Within PBEsol+U, tetragonal CuAuZnGeS4 (space group I-4) (remark: doubtful: it includes the strain energy of another functional's geometry) is found to have a ΔH_mix relative to Cu2ZnGeS4 (I-4) and Au2ZnGeS4 (I-4) of 6.236 meV per atom.